First-principles data

Sc4Pb2O (scandium lead oxide) in I4/mmm by DFT-r2SCAN → formation energy from the elements -1.3 eV/atom
CaWN3 (calcium tungsten nitride) in C2/m by DFT-r2SCAN → crystal density 6.10 g/cm³, decomposition energy ΔE_d (compound minus competing phases) 103 meV atom⁻¹, crystal binding energy relative to isolated atoms 5.68 eV/atom
MoSe2 on BiClTe by r2SCAN+rVV10 → binding energy per unit area 13.8 meV/Å^2, interlayer spacing 3.66 Å, interfacial dipole step ΔV 0.0159 eV
Pd (100)/1L-PtS2 contact by r2SCAN+rVV10 → unrelaxed W_sep 1.90 J/m2, interfacial spacing 2.03 Å, contact work function 5.17 eV, vacuum level shift on adding the 2D layer 0.228 eV
antimonene on WSTe by r2SCAN+rVV10 with HSE06 band edges → conduction band offset (top layer relative to the bottom layer) -0.361 eV
Ga0.375In0.625As/In0.125Al0.0625Ga0.8125As heterojunction on In0.375Al0.625As(001) by HSE06+SOC → conduction band offset (second layer relative to the first layer) 0.294 eV, valence band offset (first layer relative to the second layer) 0.0289 eV, theoretical energy gap of the first layer 0.557 eV, theoretical energy gap of the second layer 0.880 eV
Si (001)/Hf3Si2 interface by DFT-r2SCAN → specific interfacial energy 1.18 J/m2
Ga0.0625In0.9375As/Al0.1875In0.8125As heterojunction on InP(001) by HSE06+SOC → conduction band offset (second layer relative to the first layer) 0.266 eV, valence band offset (first layer relative to the second layer) 0.139 eV, theoretical energy gap of the first layer 0.346 eV, theoretical energy gap of the second layer 0.751 eV